Simulation summary

compound	system	theory	remark	result
Al(C2H5)Cl(ads) → Al(C2H5)(ads) + Cl(ads) on RuAl(110) with mixed Al/Ru termination	-	harmonic transition-state theory on RPBE//rev-vdW-DF2	-	log10 of the forward rate constant in s⁻¹ (200 °C) 13.0; log10 of the forward rate constant in s⁻¹ (300 °C) 13.1; log10 of the forward rate constant in s⁻¹ (400 °C) 13.1; log10 of the backward rate constant in s⁻¹ (300 °C, per site at unit coverages) 11.7
loss of one O atom from adsorbed CHCHO to the Ir(100) surface, leaving C2H2* and O*	-	harmonic transition-state theory on rev-vdW-DF2	this method missed its lab check on barriers	log10 of the forward rate constant in s⁻¹ (200 °C) 3.9; log10 of the forward rate constant in s⁻¹ (300 °C) 5.5; log10 of the forward rate constant in s⁻¹ (400 °C) 6.6; log10 of the backward rate constant in s⁻¹ (300 °C, per site at unit coverages) 1.1
the reaction SiH(CH3)3* → SiH(CH3)2* + CH3* on Mo(110) precovered with 8.0 Cl per nm²	1.12 nm² cell	harmonic transition-state theory on optB88-vdW//rev-vdW-DF2	the same calculation in rev-vdW-DF2 missed its lab check on clean surfaces' barriers; the barrier may be too high, as the path starts above the reactants' lowest state; the layer rearranges into a higher form than its reference, and a lower one may exist; may be too fast, as any rise to the separated fragments isn't counted	log10 of the forward rate constant in s⁻¹ (200 °C) -17.0; log10 of the forward rate constant in s⁻¹ (300 °C) -12.3; log10 of the forward rate constant in s⁻¹ (400 °C) -8.9; log10 of the reaction probability per collision from the gas (300 °C, if the layer doesn't block it) -24.1
NiCl2(ad) + Al(N(CH3)2)3(ad) → NiCl(ad) + Al(N(CH3)2)3Cl(ad) on NiAl(100) (Al-terminated)	-	harmonic transition-state theory on RPBE//rev-vdW-DF2	close to its periodic image, so may depend on the cell's size	log10 of the forward rate constant in s⁻¹ (200 °C, per site at unit coverages) -0.5; log10 of the forward rate constant in s⁻¹ (300 °C, per site at unit coverages) 1.7; log10 of the forward rate constant in s⁻¹ (400 °C, per site at unit coverages) 3.2; log10 of the backward rate constant in s⁻¹ (300 °C, per site at unit coverages) 7.4
reaction Rh(Me-amd)(CO)2* → Rh(CH3NC(CH3)NCH2)(CO)2* + H* on Rh(111) precovered with 10.2 H per nm²	1.57 nm² cell, Me-amd: N,N'-dimethylacetamidinate	harmonic transition-state theory on RPBE//rev-vdW-DF2	a ligand is bound by another atom than usual; may be too fast, as any rise to the separated fragments isn't counted	log10 of the forward rate constant in s⁻¹ (200 °C) 10.6; log10 of the forward rate constant in s⁻¹ (300 °C) 11.3; log10 of the forward rate constant in s⁻¹ (400 °C) 11.8
reaction Ru(cymene)(chd)* → Ru(chd)* + cymene* on Ru(10-15) precovered with 5.9 NH per nm²	1.69 nm² cell, chd: 1,3-cyclohexadiene, cymene: p-cymene	harmonic transition-state theory on RPBE//rev-vdW-DF2	the layer rearranges into a higher form than its reference, and a lower one may exist; an adsorbate's ring lies on the surface, and has nearly left its metal; an adsorbed state may be short-lived; the barrier may be far too high, as the path may not begin at the reactant's lowest pose; the search may have missed a lower arrangement of the layer; may be too fast, as any rise to the separated fragments isn't counted; the reactant is unbound in this method, so this means little	log10 of the forward rate constant in s⁻¹ (200 °C) 5.0; log10 of the forward rate constant in s⁻¹ (300 °C) 6.5; log10 of the forward rate constant in s⁻¹ (400 °C) 7.5
reaction Mo(N(CH3)2)4* + H* → Mo(N(CH3)2)3* + HN(CH3)2* on Si-terminated tetragonal MoSi2(112) precovered with 4.8 H per nm²	1.65 nm² cell	harmonic transition-state theory on RPBE//rev-vdW-DF2	the barrier may be too low, as DFT didn't follow the whole path; DFT didn't follow the whole path; may be too fast, as any rise to the separated fragments isn't counted	log10 of the forward rate constant in s⁻¹ (200 °C, per site at unit coverages) -2.5; log10 of the forward rate constant in s⁻¹ (300 °C, per site at unit coverages) 0.2; log10 of the forward rate constant in s⁻¹ (400 °C, per site at unit coverages) 2.1